1. shorted MFM stack of RuAl(110)/o-Hf₀.₅Zr₀.₅O₂(001) (Pca21)/RuAl(110), 8 cation planes thick, ordered alloy, CsCl-type RuAl strained to fit the film, abrupt single-domain model, polarization counted from cubic fluorite, at the interface that the polarization points toward: r²SCAN+rVV10 (remark: not checked against measurements; the film reconstructed here) distance along the interface normal from the film's last cations to the 1st electrode layer 2.42 Å, buckling of the first electrode layer 0.53 Å, QTAIM charge per unit area on the closer half of the electrode 0.57 e/nm², avg. Bader charge, outermost film O -1.38 e, max. height of film O above the film's terminating cation layer 0.91 Å
2. ferroelectric Pca2_1 Hf₀.₅Zr₀.₅O₂(001) film sandwiched between Ti-terminated TiN(111) electrodes under short-circuit conditions, 8 cation planes thick, ordered alloy, rock-salt TiN strained to fit the film, abrupt single-domain model, polarization counted from cubic fluorite, with 1/2 F added for each outermost cation at its top interface, polarized away from the top interface, at the interface that the polarization points away from: r²SCAN+rVV10 (remark: not checked against measurements) distance along the interface normal from the film's last cations to the 1st electrode layer 2.90 Å, buckling of the first electrode layer 0.19 Å, QTAIM charge per unit area on the closer half of the electrode 7.53 e/nm², avg. Bader charge, outermost film F -0.82 e, avg. Bader charge, outermost film O -1.39 e, max. height of film F above the film's terminating cation layer 1.56 Å
3. ferroelectric Pca2_1 ZrO₂(001) film sandwiched between Zr-terminated ZrN(111) electrodes under short-circuit conditions, 8 cation planes thick, rock-salt ZrN strained to fit the film, abrupt single-domain model, polarization counted from cubic fluorite, at the interface that the polarization points away from: r²SCAN+rVV10 (remark: not checked against measurements; the electrode is strained by up to 6.2%) distance along the interface normal from the film's last cations to the 1st electrode layer 2.96 Å, buckling of the first electrode layer 0.16 Å, QTAIM charge per unit area on the closer half of the electrode 5.73 e/nm², avg. Bader charge, outermost film O -1.41 e, max. height of film O above the film's terminating cation layer 1.62 Å
4. shorted metal-ferroelectric-metal structure of Pca2_1 Hf₀.₅Zr₀.₅O₂(001) with Mo(110) as top and bottom electrodes, 8 cation planes thick, ordered alloy, at -1% biaxial strain, bcc Mo strained to fit the film, abrupt single-domain model, polarization counted from cubic fluorite, at the interface that the polarization points away from: r²SCAN+rVV10 (remark: not checked against measurements) distance along the interface normal from the film's last cations to the 1st electrode layer 2.80 Å, buckling of the first electrode layer 0.31 Å, QTAIM charge per unit area on the closer half of the electrode 3.00 e/nm², avg. Bader charge, outermost film O -1.24 e, max. height of film O above the film's terminating cation layer 1.36 Å
5. P4mm BaTiO₃(001) slab between two RuO₂-terminated SrRuO₃(001) electrodes held at the same potential, 17 cation planes thick, ending in BaO, at -2% biaxial strain, cubic perovskite SrRuO3 strained to fit the film, abrupt single-domain model, at the interface that the polarization points away from: r²SCAN+rVV10 (remark: not checked against measurements) distance along the interface normal from the film's last cations to the 1st electrode layer 2.14 Å, buckling of the first electrode layer 0.10 Å, QTAIM charge per unit area on the closer half of the electrode -0.84 e/nm², avg. Bader charge, outermost film O -1.18 e, max. height of film O above the film's terminating cation layer 0.10 Å
6. wurtzite-type Al₀.₆₇Sc₀.₃₃N(0001) capacitor with Ru-terminated RuAl(001) electrodes at zero bias, 8 cation planes thick, ordered alloy with zigzag chains of the rarer cation, CsCl-type RuAl strained to fit the film, abrupt single-domain model, at the interface that the polarization points toward: r²SCAN+rVV10 (remark: not checked against measurements; the electrode is strained by up to 5.5%) distance along the interface normal from the film's last cations to the 1st electrode layer 1.93 Å, buckling of the first electrode layer 0.31 Å, QTAIM charge per unit area on the closer half of the electrode -4.49 e/nm², avg. Bader charge, outermost film N -2.14 e, max. height of film N above the film's terminating cation layer -0.37 Å
7. MFM capacitor at 0 V (ferroelectric: tetragonal P4mm BaTiO₃ (001), both electrodes: Al (001)), 16 cation planes thick, ending in TiO2 below and BaO above, fcc Al strained to fit the film, abrupt single-domain model, polarized away from the top interface, at the interface that the polarization points toward: r²SCAN+rVV10 (remark: not checked against measurements; an electrode reconstructed) distance along the interface normal from the film's last cations to the 1st electrode layer 2.03 Å, buckling of the first electrode layer 0.01 Å, QTAIM charge per unit area on the closer half of the electrode 6.14 e/nm², avg. Bader charge, outermost film O -1.47 e, max. height of film O above the film's terminating cation layer 0.14 Å
8. wurtzite-type Al₀.₇₅Y₀.₂₅N(0001) capacitor with Si-terminated CoSi₂(111) electrodes at zero bias, 8 cation planes thick, ordered alloy with zigzag chains of the rarer cation, fluorite-type CoSi2 strained to fit the film, abrupt single-domain model, at the interface that the polarization points toward: r²SCAN+rVV10 (remark: not checked against measurements; an electrode reconstructed) distance along the interface normal from the film's last cations to the 1st electrode layer 2.32 Å, buckling of the first electrode layer 0.11 Å, QTAIM charge per unit area on the closer half of the electrode -4.75 e/nm², avg. Bader charge, outermost film N -2.27 e, max. height of film N above the film's terminating cation layer -0.35 Å
9. wurtzite-phase Al₀.₇₅Sc₀.₂₅N (0001) layer between two grounded Ti-terminated TiB₂ (0001) contacts, 8 cation planes thick, ordered alloy with zigzag chains of the rarer cation, AlB2-type TiB2 strained to fit the film, abrupt single-domain model, at the interface that the polarization points toward: r²SCAN+rVV10 (remark: not checked against measurements; the electrode is strained by up to 6.8%) distance along the interface normal from the film's last cations to the 1st electrode layer 2.22 Å, buckling of the first electrode layer 0.06 Å, QTAIM charge per unit area on the closer half of the electrode 3.10 e/nm², avg. Bader charge, outermost film N -2.29 e, max. height of film N above the film's terminating cation layer -0.38 Å
10. a shorted capacitor of wurtzite Al0.75Sc0.25N (0001) between N-ended ZrN(111) electrodes, 8 cation planes thick, ordered alloy with zigzag chains of the rarer cation, rock-salt ZrN strained to fit the film, single domain, at the interface that the polarization points away from: r²SCAN+rVV10 (remark: not checked against measurements; an electrode reconstructed; an interface reacted; the film reconstructed here) distance along the interface normal from the film's last cations to the 1st electrode layer 3.21 Å, buckling of the first electrode layer 0.12 Å, QTAIM charge per unit area on the closer half of the electrode 3.15 e/nm², avg. Bader charge, outermost film N -2.13 e, max. height of film N above the film's terminating cation layer 0.45 Å
11. short-circuited Pt(111)/wurtzite Al₀.₆₇Sc₀.₃₃N(0001)/Pt(111) capacitor, 16 cation planes thick, ordered alloy with zigzag chains of the rarer cation, fcc Pt strained to fit the film, abrupt single-domain model, at the interface that the polarization points toward: r²SCAN+rVV10 (remark: not checked against measurements) distance along the interface normal from the film's last cations to the 1st electrode layer 2.41 Å, buckling of the first electrode layer 0.07 Å, QTAIM charge per unit area on the closer half of the electrode -5.27 e/nm², avg. Bader charge, outermost film N -2.18 e, max. height of film N above the film's terminating cation layer -0.46 Å
12. ferroelectric Pca2_1 ZrO₂(111) film sandwiched between N-terminated WN(0001) electrodes under short-circuit conditions, 6 cation planes thick, NiAs-type WN strained to fit the film, abrupt single-domain model, polarization counted from cubic fluorite, at the interface that the polarization points toward: r²SCAN+rVV10 (remark: not checked against measurements; an electrode reconstructed; the film reconstructed here) distance along the interface normal from the film's last cations to the 1st electrode layer 2.25 Å, buckling of the first electrode layer 0.14 Å, QTAIM charge per unit area on the closer half of the electrode -3.03 e/nm², avg. Bader charge, outermost film O -1.07 e, max. height of film O above the film's terminating cation layer 0.98 Å
13. ferroelectric Pca2_1 Hf₀.₅Zr₀.₅O₂(111) film sandwiched between Mo-terminated MoN(0001) electrodes under short-circuit conditions, 6 cation planes thick, ordered alloy, NiAs-type MoN strained to fit the film, abrupt single-domain model, polarization counted from cubic fluorite, at the interface that the polarization points toward: r²SCAN+rVV10 (remark: not checked against measurements; the electrode is strained by up to 5.4%) distance along the interface normal from the film's last cations to the 1st electrode layer 2.71 Å, buckling of the first electrode layer 0.21 Å, QTAIM charge per unit area on the closer half of the electrode 1.13 e/nm², avg. Bader charge, outermost film O -1.31 e, max. height of film O above the film's terminating cation layer 1.11 Å
14. shorted metal-ferroelectric-metal structure of Pca2_1 Hf₀.₅Zr₀.₅O₂(111) with Ru(0001) as top and bottom electrodes, 6 cation planes thick, ordered alloy, hcp Ru strained to fit the film, abrupt single-domain model, polarization counted from cubic fluorite, with 1/4 O added for each outermost cation at its top interface, polarized away from the top interface, at the interface that the polarization points toward: r²SCAN+rVV10 (remark: not checked against measurements) distance along the interface normal from the film's last cations to the 1st electrode layer 2.80 Å, buckling of the first electrode layer 0.17 Å, QTAIM charge per unit area on the closer half of the electrode -0.74 e/nm², avg. Bader charge, outermost film O -1.27 e, max. height of film O above the film's terminating cation layer 0.79 Å
15. short-circuited W(110)/wurtzite AlN(0001)/W(110) capacitor, 8 cation planes thick, bcc W strained to fit the film, abrupt single-domain model, at the interface that the polarization points away from: r²SCAN+rVV10 (remark: not checked against measurements) distance along the interface normal from the film's last cations to the 1st electrode layer 2.62 Å, buckling of the first electrode layer 0.05 Å, QTAIM charge per unit area on the closer half of the electrode 4.12 e/nm², avg. Bader charge, outermost film N -2.16 e, max. height of film N above the film's terminating cation layer 0.73 Å
16. a shorted capacitor of wurtzite GaN (0001) between Ti-ended TiN(111) electrodes, 8 cation planes thick, rock-salt TiN strained to fit the film, abrupt single-domain model, at the interface that the polarization points away from: r²SCAN+rVV10 (remark: not checked against measurements; the electrode is strained by up to 6.6%) distance along the interface normal from the film's last cations to the 1st electrode layer 2.64 Å, buckling of the first electrode layer 0.00 Å, QTAIM charge per unit area on the closer half of the electrode 5.53 e/nm², avg. Bader charge, outermost film N -1.66 e, max. height of film N above the film's terminating cation layer 0.64 Å